Simulation summary

## HfTe3 (P21/m), Ti substituting for Hf, 1 in 8
HSE06+D3(BJ) results
substitutional energy: 0.8 eV

## Mo2S3Se3V (Cm, monoclinic)
DFT (LDA) results
average DOS within approximately ±0.2 eV of the Fermi level: 0.407 states/eV per atom

## HfSbY (P4/nmm, tetragonal), H_i (q = 0) defect, 24-site supercell
DFT-r2SCAN results
average DOS within approximately ±0.4 eV of the Fermi level: 0.655 states/eV per atom

## Fe2Ni7 (P-31m, trigonal), (0001) surface, 6.0 Å thick
DFT-r2SCAN results
avg. NN distance rNN: 2.441 Å
slab thickness between the outermost nuclei: 3.950 Å
minimum nearest-neighbour distance: 2.441 Å

## La2Mo2O7 (I41/amd)
DFT-r2SCAN results
average DOS within approximately ±0.4 eV of the Fermi level: 0.230 states/eV per atom
spin polarization P close to the Fermi level: 99.98 %
largest on-site spin moment: 1.353 μ_B

## C6TaV5 (C2/m, monoclinic)
DFT-HSE06 results
theoretical band gap: 0.0 eV

## D023 Al3Zr, (1 0 0) surface, 10.0 Å thick
DFT (LDA) results
remark: doubtful: it includes the strain energy of another functional's geometry
surface energy: 2.0 J m-2

## BeLiN (P21/c, monoclinic), (0 0 1) surface, 11.8 Å thick
r²SCAN+D3(BJ)-ATM results
surface energy: 2.9 J m-2

## Ge8Se7Sn (P1, triclinic), far configuration
DFT-HSE06 results
remark: doubtful: it includes the strain energy of another functional's geometry
pair association energy (negative favors association): -0.099 eV

## Al3As2Ga3P4 (P3m1, trigonal), V_P (q = 0) defect (site 1 of 4), 48-site supercell
DFT (LDA) results
theoretical highest occupied to lowest unoccupied eigenvalue gap: 0.000 eV

## Al5Ni2Ti (I4/mmm, tetragonal), (1 0 0) surface, 3.9 Å thick
DFT (LDA) results
remark: doubtful: it includes the strain energy of another functional's geometry
surface energy: 2.1 J m-2

## C5Ta4Zr (I4/mmm, tetragonal), V_Zr (q = 0) defect, 50-site supercell
DFT-HSE06 results
average DOS within approximately ±0.4 eV of the Fermi level: 0.229 states/eV per atom

## La9Co2Sn3 (P-3m1), neutral Co vacancy, 28-atom cell, from the pure elements
DFT-PBEsol results
defect formation energy: 0.2 eV

## MnCu3Al4 (P4/mmm), (110) surface, 10.3 Å film
HISS results
spin polarization P close to the Fermi level: -18.23 %
largest on-site spin moment: 4.227 μ_B

## Ba4CaSr3Te8 (R-3m, rhombohedral)
DFT-r2SCAN results
electron effective mass: 0.37 m_e

## Ge4LaSr (I-4m2, tetragonal), (1 0 0) surface, 6.7 Å thick
DFT-HSE06 results
theoretical band gap: 0.0 eV

## AgAl2Mn (P4/mmm, tetragonal)
DFT-PBEsol results
c12: 46.61 GPa
c13: 112.1 GPa
c33: 118.3 GPa
c44: 60.87 GPa
largest on-site spin moment: 1.954 μ_B
νH: 0.326

## Hg2S4SeZn3 (Cm, monoclinic), (0 1 0) surface, 5.9 Å thick
BEEF-vdW results
remark: doubtful: it includes the strain energy of another functional's geometry
surface energy: 0.4 J m-2

## SbTi3 (I4/mmm, tetragonal), Si_Sb defect, 1 out of 9
DFT-PBEsol results
remark: doubtful
total spin magnetic moment of the cell: 0.000 μ_B

## AgCo3Ir2 (P3m1, trigonal)
DFT-PBEsol results
lowest zone-center optical phonon frequency (negative if imaginary): 48.14 1/cm

## Mg2Pt9Ru (P4/mmm, tetragonal), Au_Pt defect (site 3 of 4), 1 out of 18
DFT-r2SCAN results
length of lattice vector a: 3.919 Å
lattice constant c: 11.84 Å
average distance from the dopant site to its 12 nearest neighbors: 2.803 Å
volumetric strain based on volume per atom: 0.691 %

## As5Ga6Sb (P3m1, trigonal), Ge_Sb defect, 1 out of 4
DFT-PBEsol results
remark: doubtful: the moment doesn't fit the electron count, so bands are partly filled on this k-mesh
total spin magnetic moment of the cell: 0.555 μ_B
largest on-site spin moment: 0.057 μ_B

## NdS6Y3 (P21/m, monoclinic)
DFT-HSE06 results
theoretical band gap: 1.7 eV

## B4CoFe11 (Pm, monoclinic)
DFT-r2SCAN results
average nearest-neighbor distance around Fe (CN = 2): 2.112 Å
average nearest-neighbor distance around Co (CN = 2): 2.117 Å

## Bi2Ge2O7 (C2/m), (110) surface, 11.3 Å film
MACE-MPA-0 (machine-learned potential) results
surface energy: 0.5 J m-2

## Lu4CO3 (Pm-3m)
SOGGA results
theoretical band gap: 0.0 eV

## BiCl6CuTl (C2, monoclinic)
DFT-HSE06 results
theoretical highest occupied to lowest unoccupied eigenvalue gap: 2.156 eV
largest on-site spin moment: 0.657 μ_B

## As2In3Sb (Cmc21, orthorhombic)
DFT-PBEsol results
Debye temperature ΘD from the average sound velocity: 217.4 K

## Ge4Ni (P4/nbm, tetragonal), (1 0 1) surface, 5.7 Å thick
vdW-DF-C09 results
average DOS within approximately ±0.2 eV of the Fermi level: 0.407 states/eV per atom

## Au3Cu2Pd3 (Immm, orthorhombic), (1 0 0) surface, 3.9 Å thick
rev-vdW-DF2 results
electron work function: 5.4 eV

## Br2CsI (R-3m, rhombohedral), (10-10) surface, 14.8 Å thick
DFT-HSE06 results
theoretical min. direct gap: 2.979 eV

## CTiV (I-4m2, tetragonal), (1 0 0) surface, 6.2 Å thick
WC results
remark: doubtful: it includes the strain energy of another functional's geometry
surface energy: 2.4 J m-2